Computed values

r²SCAN+U+rVV10 predicts that the (100) surface of CrF4 (C2/c) (ending in F over F and CrF) has a tensile surface stress averaged over directions of 0.0 N/m.
r2SCAN meta-GGA gives a Nd$_2$Ni$_2$In(201) slab (P4/mbm) (Ni termination above Nd) a tensile surface stress averaged over directions of 1.0 N/m.
r2SCAN meta-GGA gives a La$_2$RhAl$_4$Ge$_2$(103) slab (I4/mmm) (La termination above Al) a tensile surface stress averaged over directions of 1.2 N/m.
r2SCAN meta-GGA gives an alpha-boron(0001) slab (R$\bar{3}$m) (B termination above B and B) a tensile surface stress averaged over directions of 1.6 N/m.
r2SCAN meta-GGA predicts that the (110) surface of MnCuSb (F-43m) (ending in half a plane of MnCuSb over MnCuSb) has a tensile surface stress averaged over directions of 0.2 N/m.
r2SCAN meta-GGA predicts that a Tl$_2$TiF$_6$(10$\bar{1}$0) slab (P$\bar{3}$m1) (Tl termination above F) has a tensile surface stress averaged over directions of 0.4 N/m.
r2SCAN meta-GGA gives a CoNi$_3$(001) slab (Pmmm) (a half-occupied layer of Ni termination above Ni and Co) a tensile surface stress averaged over directions of 2.1 N/m.
r2SCAN meta-GGA gives the (10-10) surface of SrCo2Al9 (P6/mmm) (ending in half a plane of SrAl over 2 Al) a tensile surface stress averaged over directions of 0.3 N/m.
r2SCAN meta-GGA predicts that the (112) surface of HfNiZn5 (P4/mmm) (ending in 2 Zn over HfNiZn) has a tensile surface stress averaged over directions of 0.4 N/m.
r²SCAN+rVV10 gives a Sr$_2$PdSb$_2$(001) slab (C2/m) (Sr termination above Sb) a tensile surface stress averaged over directions of 1.3 N/m.
r²SCAN+rVV10 gives an AgHg$_2$AlTe$_4$(001) slab (I$\bar{4}$2m) (a half-occupied layer of Hg termination above 2 Te) a tensile surface stress averaged over directions of 0.3 N/m.
r²SCAN+rVV10 gives an Y$_3$PTe$_2$(001) slab (C2/m) (a half-occupied layer of Te termination above 3 Y) a tensile surface stress averaged over directions of 1.0 N/m.
r²SCAN+rVV10 gives the (010) surface of BaYCuSe3 (Cmcm) (ending in half a plane of Ba over half a plane of Ba and 2 Se) a tensile surface stress averaged over directions of -0.1 N/m.
r2SCAN meta-GGA predicts that a Cu$_3$PSe$_2$S$_2$(100) slab (Pmn2$_1$) (a half-occupied layer of Cu termination above S) has a tensile surface stress averaged over directions of 0.7 N/m.
r²SCAN+rVV10 gives an YSc$_2$Te$_4$(100) slab (C2/m) (a half-occupied layer of Y termination above Te) a tensile surface stress averaged over directions of -0.1 N/m.
r²SCAN+rVV10 predicts that an ordered Mg$_{0.25}$Cd$_{0.75}$Se(100) slab (P$\bar{4}$3m) (a half-occupied layer of Cd termination above 2 Se) has a tensile surface stress averaged over directions of 0.0 N/m.